Computed values

CaCuMgSi2 (I-4m2)
functional: GGA-PBEsol
lowest optical phonon at the zone centre (negative if imaginary): 134.1 cm⁻¹

Ag3TiF7 (R3m), +2% [11-20] uniaxial strain, lateral dimensions fixed
functional: r²SCAN
lowest optical phonon at the zone centre (negative if imaginary): 60.59 cm⁻¹
mean electronic relative permittivity: 3.398
long-wavelength refractive index (mean over directions): 1.843

BSi2As (I-42d)
functional: r²SCAN
lowest optical phonon at the zone centre (negative if imaginary): 158.3 cm⁻¹

Fe6SbSi (P4/mmm)
functional: GGA-PBEsol
lowest optical phonon at the zone centre (negative if imaginary): 127.6 cm⁻¹

KNaTa2O6 (Fm-3m), biaxially strained by -4.5% in the (001) plane
functional: GGA-PBEsol
lowest optical phonon at the zone centre (negative if imaginary): -241.2 cm⁻¹

Mg2TeO5 (Cmcm)
functional: r²SCAN
remark: doubtful: two programs disagree under PBEsol
lowest optical phonon at the zone centre (negative if imaginary): 95.89 cm⁻¹

NaGaO2 (R-3m), +3% biaxial strain in the (0001) plane
functional: PET-OMat-S (machine-learned potential)
lowest optical phonon at the zone centre (negative if imaginary): 150.8 cm⁻¹

Ba3MgO (Pm-3m)
functional: PET-OMAD-S (machine-learned potential)
lowest optical phonon at the zone centre (negative if imaginary): 39.18 cm⁻¹

Rh3Pd3Zn3InGa2 (Cmm2)
functional: GGA-PBEsol
lowest optical phonon at the zone centre (negative if imaginary): 58.55 cm⁻¹

In2Al2P3As (R3m), [0001] axis strained uniaxially by +1%
functional: GGA-PBEsol
lowest optical phonon at the zone centre (negative if imaginary): 41.42 cm⁻¹

MgGeS2 (P63mc)
functional: r²SCAN+rVV10
lowest optical phonon at the zone centre (negative if imaginary): 25.57 cm⁻¹

In3GaSe2S2 (R3m), at 1.5 GPa
functional: HSE06+D3(BJ)
lowest optical phonon at the zone centre (negative if imaginary): 29.12 cm⁻¹

Sr2NbSnO6 (I4/m)
functional: r²SCAN
lowest optical phonon at the zone centre (negative if imaginary): -99.40 cm⁻¹

K2NaSb (F-43m)
functional: PET-OMat-S (machine-learned potential)
lowest optical phonon at the zone centre (negative if imaginary): 69.37 cm⁻¹

BaSrCu3O5 (Amm2), biaxially strained by -2% in the (001) plane
functional: GGA-PBEsol
lowest optical phonon at the zone centre (negative if imaginary): 57.42 cm⁻¹

Pb2CaMoO6 (C2/m)
functional: r²SCAN
lowest optical phonon at the zone centre (negative if imaginary): -35.64 cm⁻¹